DFT results

Calculations on an In–Mn defect pair (In_Ga–Mn_Ga) in wurtzite gallium(III) nitride (No. 186) (charge +2, spin 1, about C1 symmetry, nucleus: Ga with 4 N at 1.92 to 2.04 Å, 3.19 Å from the atom with the most spin) with r2SCAN on HSE06 geometries yield an e²qQ/h for ⁶⁹Ga of 27.9 MHz and a Voronoi atomic spin population ρ of 0.009 electrons.
With DD-PBE0 on HSE06 geometries, we obtain for an Al–Zn defect pair (Al_Ga–Zn_Ga) in β-gallium(III) oxide (charge 0, spin 1/2, on the Ga site with 4 O at a mean 1.84 Å and the Ga site with 6 O at a mean 2.00 Å, about C1 symmetry, nucleus: Ga with 4 O at 1.83 to 1.86 Å, 3.22 Å from the atom with the most spin) an e²qQ/h for ⁶⁹Ga of 18.6 MHz and a Voronoi atomic spin population ρ of -0.003 electrons.